crystal; space group; case; functional; remark; mean electron effective mass [electron masses]
ordered LiTa₀.₅Nb₀.₅O₃; R3̄, #148; -; PBE; -; 0.63
Mo₃SeS₅; Cm, #8; -; PBE+D3(BJ); doubtful; 0.88
ordered In₀.₅Al₀.₁₂₅Ga₀.₃₇₅S₀.₅Se₀.₅; Pm, #6; -; r²SCAN+D4; -; 0.18
ordered Cs₀.₅Rb₀.₅GeCl₃; Pm, #6; -; PBEsol; -; 1.17
r-BN; -; atomically thin sheet, 2 layers; rev-vdW-DF2; doubtful; 0.95
ordered W₀.₅Mo₀.₅Te₂; C2/m, #12; atomically thin sheet, 3 layers; GLLB-SC; doubtful; 0.49
MgGeN₂; P3m1, #156; -; GLLB-SC; -; 0.17
cation-ordered wurtzite Zn₃WN₄; -; -; rev-vdW-DF2; -; 0.82
ordered Hf₀.₅Zr₀.₅SnSe₄; C2, #5; -; r²SCAN+rVV10; -; 0.60
Ti₄PdPt₃Sn₃Si; R3m, #160; -; rSCAN; -; 1.40
CsBaI₃; Pnma, #62; -; PBEsol; doubtful: a label or description may not fit the structure that was computed; 0.94
Sc₂Al₃GaN₆; Cm, #8; -; PBEsol; -; 0.44
rhombohedral InSe; -; atomically thin sheet, 3 layers; PBE+D3(BJ); -; 0.14
Cd₃Ga₂GeO₈; Cm, #8; -; LDA; -; 0.19
ordered MgGeAs₀.₅P₁.₅; C2, #5; -; PBE+D3(BJ); -; 0.14
ordered Mg₀.₅Zn₀.₅Cl₂; P2/m, #10; atomically thin sheet, 2 layers; GLLB-SC; doubtful; 0.53
Cs₃BiSbBr₉; P3m1, #156; -; r²SCAN+D3(BJ)-ATM; -; 0.39
InAl2GaO6; R3; -; PBEsol; -; 0.29
HfSnSi₂O₈; I4̄, #82; -; r2SCAN; -; 0.49
HfTi₂SiO₈; Pm, #6; -; revPBE; -; 1.09
ordered Sn₀.₅Si₀.₂₅Ge₀.₂₅O₂; Imm2, #44; -; PBEsol; -; 0.23
BiSbSTe2; Cm; -; PBEsol; doubtful: the gap is so narrow that the bands may be inverted; 0.21
InAlS₃; Cm, #8; -; PBE; -; 0.19
MgCl2; Pmma; -; TPSS; -; 0.40
MoWSe3Te; -; sheet; GLLB-SC; -; 0.43
Sn5S7Se3; Cm; sheet, 2 layers; PBE+D3(BJ); doubtful; 0.37
ordered GeS₀.₅Se₀.₅; P2₁/m, #11; atomically thin sheet, 2 layers; LDA; -; 0.24
orthorhombic GeSe; -; atomically thin sheet, 2 layers; LDA; doubtful; 0.16
ordered Ba₂GeSe₂Te₁.₅S₀.₅; Pm, #6; -; r2SCAN; -; 0.49
ordered Al₀.₇₅In₁.₂₅O₃; P1, #1; -; PBE; -; 0.21
Hf₂PbSi₃N₈; Pm, #6; -; PBEsol; -; 0.39
Ca₂CrMoO₈; I4̄m2, #119; -; r2SCAN; doubtful; 2.08